At the hybrid DFT (HSE06) level, CsCrP2Se5S2 in C2 shows a calculated energy band gap of 2.58 eV.
At the hybrid DFT (HSE06) level, GaRhS₃ in Pnma shows a calculated energy band gap of 2.68 eV.
According to r2SCAN+rVV10, K2Ca2US6 in C2/m has a calculated energy band gap of 1.29 eV.
According to r2SCAN+rVV10, Cu₂HfS₃ in P2₁/m has a calculated energy band gap of 0.81 eV.
According to hybrid DFT (HSE06), AgAu₅Si in P4/mmm has a calculated energy band gap of 0.00 eV.
According to hybrid DFT (HSE06), BaYAgS3 in P21/m has a calculated energy band gap of 1.96 eV.
According to hybrid DFT (HSE06), Ni₂FeSbO₆ in R3 has a calculated energy band gap of 3.35 eV.
According to hybrid DFT (HSE06), Sr₂HfSnO₆ in Fm3̄m has a calculated energy band gap of 5.76 eV.
According to r2SCAN+rVV10, IrAsS₄ in C2/m has a calculated energy band gap of 0.35 eV.
According to hybrid DFT (HSE06), CaGa₆Se₁₀ in C2 has a calculated energy band gap of 2.45 eV.
According to DFT (r2SCAN), RbK₂IrO₂ in Pnnm has a calculated energy band gap of 1.77 eV.
According to hybrid DFT (HSE06), SrSiTeO₆ in P3̄1c has a calculated energy band gap of 5.45 eV.